Y6GaTe5 (#12), (010) facet, slab thickness = 19.2 Å by hybrid DFT (HSE06) (remark: doubtful: it includes the strain energy of another functional's geometry) -> surface energy per unit area 0.66 J/m^2
MgLi2SiS4 (#121) by PET-OMat-S (machine-learned potential) -> Voigt–Reuss–Hill shear modulus 20.85 GPa, Young's modulus (Voigt–Reuss–Hill average) 54.10 GPa, c11 68.47 GPa, c12 40.76 GPa, c13 32.02 GPa, c33 57.57 GPa
SnZrO3 (#148), 2D sheet, thickness of 3 layers by TASK -> directionally averaged hole effective mass (harmonic mean) 0.638 m_e
Zr (Fm-3m), (110) surface, 7.9 Å film by hybrid DFT (HSE06) -> vacuum work function 3.12 eV; vs experimental value: Zr (P63/mmc): work function = 3.96 eV (photoelectric)
ordered In0.25Al0.75P (#160), neutral aluminum-site vacancy (site 1 of 3), 32-site supercell, all Δμ = 0 relative to the elemental phases by DFT (r2SCAN) -> formation enthalpy 5.13 eV
PdNi2P, slab cut parallel to the (010) plane, ~8 Å thick, indexed on the ordered crystal's axes, outermost Pd replaced by Pt by DFT (PBEsol) -> vacuum work function 5.22 eV
Nb3MoAs6 (#8) by PET-OMAD-S (machine-learned potential) -> bulk elastic modulus 101 GPa
Ba6Se5 (#12) by DFT (PBEsol) -> volume 38.3 Å³/atom
SrCaSiO4 (#11) by DFT (r2SCAN) -> a 5.452 Å, length of lattice vector b 5.614 Å, c 6.727 Å
Mg2VI6 (#162), neutral iodine on the magnesium site, periodic cell with 27 atoms by r2SCAN+D3(BJ) (remark: doubtful: the moment doesn't fit the electron count, so bands are partly filled on this k-mesh) -> calculated largest spacing between adjacent energy levels near the Fermi level 1.585 eV, calculated HOMO-LUMO energy gap ΔE_HL 0.000 eV
W3Te4 (#148), (10-11) facet, slab thickness = 14.1 Å by DFT (r2SCAN) -> vacuum work function 4.99 eV
CeSbTe (#129), (001) facet, slab thickness = 9.0 Å by DFT (LDA) -> average DOS within approximately ±0.2 eV of the Fermi level 3.664 states/eV per atom, DOS spin polarization near E_F 87.75 %, maximum local spin moment 0.617 μB